Simulation summary

| crystal | symmetry | method | plasma frequency [eV] | RMS Fermi velocity [×10⁵ m/s] | ρλ [×10⁻¹⁶ Ω m²] | lowest Drude plasma frequency [eV] | maximum Drude plasma frequency [eV] | ρ<sub>0λ</sub> along the best axis [×10⁻¹⁶ Ω m²] |
|---|---|---|---|---|---|---|---|---|
| Mn3O2F4 | P21/c | r2SCAN+U | 0.56 | 1.69 | 286 | 0.35 | 0.82 | 134 |